tetragonal TiAl3 [I4/mmm, no. 139], iron replacing aluminum (site 2 of 5), 4.17% Fe by TM -> density of states within about 0.4 eV of the Fermi level 0.429 states/eV per atom, spin polarisation near the Fermi level 4.53 %, net spin moment of the cell 1.794 μB, largest spin moment on one atom 2.206 μB
Pd9Al2Bi [P4/mmm], Ni substituting for Pd (site 1 of 4), 1 in 36 by HSE -> substitution energy 0.84 eV